DFT results

crystal  space group  case  method  remark  isotropic ¹⁹F hyperfine coupling constant [MHz]  anisotropic hf coupling A_aniso of ¹⁹F (A∥ = A_iso + 2A_aniso) [MHz]
wurtzite GaN  P63mc, #186  complex formed by a F interstitial defect and Zn replacing Ga, charge -1, spin 1/2, about Cs symmetry, nucleus: F with 1 Zn at 1.96 Å, 1 N at 2.19 Å and 2 Ga at 2.20 Å, part of the defect, 2.19 Å from the atom with the most spin  r2SCAN on HSE06 geometries  in a test radical the isotropic part was over 25% off the all-electron value  269  146
zinc-blende Si0.5Ge0.5  -  complex formed by a F interstitial defect and B replacing Si, an ordered alloy, charge -1, spin 1/2, about C3v symmetry, nucleus: F with 1 B at 1.43 Å, part of the defect, 2.2 Å from the atom with the most spin  r2SCAN on HSE06 geometries  this charge is never the stable one; probably depends on the cell's size; in a test radical the isotropic part was over 25% off the all-electron value  392  16.9